{"formula": "Ra2EuRhO6", "sg": "No. 225", "xc": "r²SCAN", "net magnetization [Bohr magnetons per atom]": 0.40}
{"formula": "NaBaPS4", "sg": "No. 11", "xc": "r²SCAN+rVV10", "DOS effective mass m_d* of the conduction band [m0]": 1.2, "effective DOS N_c (T = 300 K) [cm^-3]": 3.1e+19, "splitting between the lowest and second-lowest conduction bands [eV]": 0.66, "m_h* [m0]": 1.1, "hole density-of-states effective mass [m0]": 2.7, "valence band effective density of states N_v at 300 K [cm^-3]": 1.1e+20}